DFT results

Crystal  Space group  System  Functional  Remark  Result
ordered Hf0.5Zr0.5O2  Pc  C–La defect pair (C_O–La_Hf), ordered alloy, lowest-energy configuration for each charge state  DD-r2SCAN  the pair may not be bound; not checked against measurements  relaxation volume of the defect with charge -3, electron chemical potential at the VBM 25.1 Å^3; relaxation volume for q = -3, EF at the CBM 18.7 Å^3; change in formation energy per unit tensile biaxial strain in the (001) plane for charge state -3 with the Fermi level at the valence band maximum -443 meV/%; first derivative of the defect formation energy with respect to tensile strain, [100] uniaxial stress, q = -3, Fermi level pinned at the top of the valence band -54 meV/%
zinc blende InP  F-43m  C–Si defect pair (C_P–Si_In), ground-state structure at each charge state q  DFT-HSE06  -  relaxation volume in charge state 0 -42.8 Å^3; rate of change of formation energy with (001) in-plane biaxial tensile strain at charge 0 172 meV/%; rate of change of the formation energy with uniaxial-stress tensile strain along [110], q = 0, lowest value over orientations 75 meV/%; strain derivative of the defect formation energy for uniaxial stress along [110] (tensile strain positive), charge state 0, maximum over defect orientations 95 meV/%
monoclinic O2Zr  P21/c  Ca–N defect pair (Ca_Zr–N_O), ground-state structure at each charge state q  DFT-r2SCAN  not checked against measurements  relaxation volume of the defect with charge +1, electron chemical potential at the VBM 11.1 Å^3; relaxation volume for q = +1, EF at the CBM 11.2 Å^3
wurtzite AlN  P63mc  Hf on Al's site next to interstitial N, in its lowest form at each charge  DD-r2SCAN  not checked against measurements  relaxation volume of the defect with charge +1, electron chemical potential at the VBM 17.5 Å^3; relaxation volume for q = +1, EF at the CBM 24.5 Å^3; change in formation energy per unit tensile biaxial strain in the (001) plane for charge state +1 with the Fermi level at the valence band maximum -390 meV/%; strain sensitivity of the defect formation energy under [100] uniaxial tensile stress, signed minimum over orientations (q = +1, Fermi level at VBM) -180 meV/%; max ∂E_form/∂ε for [100] uniaxial stress, tension positive, maximum taken over orientations, charge state q = +1, εF = VBM -70 meV/%
wurtzite GaN  -  Mn–vacancy defect pair (Mn_Ga–V_Ga), ground-state structure at each charge state q  DFT-r2SCAN  the spin is unsure; not checked against measurements  relaxation volume of the defect with charge -1, electron chemical potential at the VBM 1.6 Å^3; relaxation volume for q = -1, EF at the CBM -4.1 Å^3; change in formation energy per unit tensile biaxial strain in the (001) plane for charge state -1 with the Fermi level at the valence band maximum -86 meV/%; strain sensitivity of the defect formation energy under [100] uniaxial tensile stress, signed minimum over orientations (q = -1, Fermi level at VBM) -58 meV/%; max ∂E_form/∂ε for [100] uniaxial stress, tension positive, maximum taken over orientations, charge state q = -1, εF = VBM -15 meV/%
rutile O2Sn  -  Ta–vacancy defect pair (Ta_Sn–V_Sn), at the global minimum of its migration energy profile  DFT-PBEsol  not checked against measurements  relaxation volume of the defect with charge -3, electron chemical potential at the VBM 6.9 Å^3; relaxation volume for q = -3, EF at the CBM -18.9 Å^3
cubic BAs  -  Cu at the B position, ground-state configuration in each charge state  DFT-r2SCAN  not checked against measurements  relaxation volume of the defect with charge -2, electron chemical potential at the VBM 11.2 Å^3; relaxation volume for q = -2, EF at the CBM 13.5 Å^3; change in formation energy per unit tensile biaxial strain in the (001) plane for charge state -2 with the Fermi level at the valence band maximum -152 meV/%; first derivative of the defect formation energy with respect to tensile strain, [110] uniaxial stress, q = -2, Fermi level pinned at the top of the valence band -75 meV/%
α-Al2O3  R-3c  C on Al's site next to Ga on Al's site, in its lowest form at each charge  DFT-r2SCAN  not checked against measurements  relaxation volume of the defect with charge +1, electron chemical potential at the VBM 5.0 Å^3; relaxation volume for q = +1, EF at the CBM 13.0 Å^3; change in formation energy per unit tensile biaxial strain in the (001) plane for charge state +1 with the Fermi level at the valence band maximum 60 meV/%; strain sensitivity of the defect formation energy under [100] uniaxial tensile stress, signed minimum over orientations (q = +1, Fermi level at VBM) 17 meV/%; max ∂E_form/∂ε for [100] uniaxial stress, tension positive, maximum taken over orientations, charge state q = +1, εF = VBM 25 meV/%
rhombohedral AlLaO3  R-3c  Br interstitial (Br_i), at the global minimum of its migration energy profile  DFT-r2SCAN  rough, as the host's stress is far from linear; a rival form or path lies close; not checked against measurements  relaxation volume of the defect with charge -1, electron chemical potential at the VBM 34.4 Å^3; relaxation volume for q = -1, EF at the CBM 35.4 Å^3
beta-N4Si3  P63/m  C–C defect pair (C_N–C_Si), ground-state structure at each charge state q  DFT-r2SCAN  not checked against measurements  relaxation volume of the defect with charge -3, electron chemical potential at the VBM 5.2 Å^3; relaxation volume for q = -3, EF at the CBM -1.7 Å^3; change in formation energy per unit tensile biaxial strain in the (001) plane for charge state -3 with the Fermi level at the valence band maximum -81 meV/%; strain sensitivity of the defect formation energy under [100] uniaxial tensile stress, signed minimum over orientations (q = -3, Fermi level at VBM) -105 meV/%; max ∂E_form/∂ε for [100] uniaxial stress, tension positive, maximum taken over orientations, charge state q = -3, εF = VBM 67 meV/%
wurtzite ZnO  P63mc  Li on Zn's site next to Si on Zn's site, in its lowest form at each charge  DFT-r2SCAN  not checked against measurements  relaxation volume of the defect with charge +1, electron chemical potential at the VBM -4.3 Å^3; relaxation volume for q = +1, EF at the CBM -2.7 Å^3; change in formation energy per unit tensile biaxial strain in the (001) plane for charge state +1 with the Fermi level at the valence band maximum 24 meV/%; strain sensitivity of the defect formation energy under [100] uniaxial tensile stress, signed minimum over orientations (q = +1, Fermi level at VBM) 4 meV/%; max ∂E_form/∂ε for [100] uniaxial stress, tension positive, maximum taken over orientations, charge state q = +1, εF = VBM 10 meV/%
zinc blende GaSb  -  Sb on the Ga site (Sb_Ga), ground-state structure at each charge state q  DD-r2SCAN  not checked against measurements  relaxation volume of the defect with charge +1, electron chemical potential at the VBM 22.0 Å^3; relaxation volume for q = +1, EF at the CBM 45.2 Å^3; change in formation energy per unit tensile biaxial strain in the (001) plane for charge state +1 with the Fermi level at the valence band maximum -87 meV/%; first derivative of the defect formation energy with respect to tensile strain, [110] uniaxial stress, q = +1, Fermi level pinned at the top of the valence band -42 meV/%
Ti  P63/mmc  diffusion of interstitial He, (001) in-plane diffusion, highest-lying saddle configuration, helium neighboured by 3 Ti  DFT-r2SCAN  rough, from a coarse k-mesh  relaxation volume 8.8 Å^3
rock-salt TaC  Fm-3m  Rh on Ta's site  RPBE  not checked against measurements  relaxation volume -0.6 Å^3; formation energy sensitivity to equibiaxial tensile strain in the (001) plane, ∂E_form/∂ε 19 meV/%; strain coefficient of the formation energy for uniaxial stress along [100], tension positive 8 meV/%
monoclinic HfO2  P21/c  La–Sn defect pair (La_Hf–Sn_Hf), ground-state structure at each charge state q  DD-r2SCAN  not checked against measurements  relaxation volume of the defect with charge -1, electron chemical potential at the VBM 16.3 Å^3; relaxation volume for q = -1, EF at the CBM 15.1 Å^3; change in formation energy per unit tensile biaxial strain in the (001) plane for charge state -1 with the Fermi level at the valence band maximum -248 meV/%; first derivative of the defect formation energy with respect to tensile strain, [100] uniaxial stress, q = -1, Fermi level pinned at the top of the valence band -138 meV/%
diamond cubic Si  Fd-3m  Au–Bi defect pair (Au_Si–Bi_Si), ground-state structure at each charge state q  DD-r2SCAN  -  relaxation volume of the defect with charge -1, electron chemical potential at the VBM 18.8 Å^3; relaxation volume for q = -1, EF at the CBM 21.5 Å^3; biaxial strain coefficient of the defect formation energy ((001) plane, tensile positive), lowest value over all orientations, charge state -1, Fermi energy at the valence-band edge -185 meV/%; biaxial strain coefficient of the defect formation energy ((001) plane, tensile positive), highest value over all orientations, charge state -1, Fermi energy at the valence-band edge -128 meV/%; strain sensitivity of the defect formation energy under [110] uniaxial tensile stress, signed minimum over orientations (q = -1, Fermi level at VBM) -115 meV/%; max ∂E_form/∂ε for [110] uniaxial stress, tension positive, maximum taken over orientations, charge state q = -1, εF = VBM -36 meV/%